GGA-PBEsol gives tetragonal intermetallic V3Mn2Fe [P4/mmm] a D(E) averaged from about 0.2 eV below to about 0.2 eV above EF of 0.817 states/eV per atom, a spin polarisation near the Fermi level of 35.95 %, an arithmetic mean of the Voigt and Reuss shear moduli of 110.3 GPa, an E_VRH of 289.7 GPa, an elastic modulus C11 of 447.1 GPa and an elastic modulus C12 of 166.5 GPa.
HSE predicts that Au2ZnGeSe4 [I-42m] has a D(E) averaged from about 0.2 eV below to about 0.2 eV above EF of 0.016 states/eV per atom.